First-principles data

Calculations on barium peroxide (Fm-3m, no. 225) with DFT-LDA (remark: doubtful: a missing or small moment may come from starting with too little spin, or none) yield a formation energy of -1.31 eV/atom. Experimentally, BaO2 (I4/mmm) has a formation enthalpy of -628 kJ/mol.

With r2SCAN+D3(BJ)-ATM, we obtain for SrPdBi2O6 (strontium palladium bismuth oxide) (R3, no. 146) a formation energy of -1.39 eV/atom.